RPBE gives antimony diffusion along the CSL heterointerface of Ru(0001) and Ti-terminated TiN(111) (coincidence-site match of 16:13 surface cells, θ = 13.9°, TiN strain 0.3%, 0.3%) (remark: the same calculation in r2SCAN missed its lab check; an idealized interface) a migration barrier of the pair of substitutional Sb and a vacancy on Ru sites (along [2-1-10]) of 2.26 eV and a migration barrier of the pair of substitutional Sb and a vacancy on Ru sites (along [01-10]) of 2.26 eV.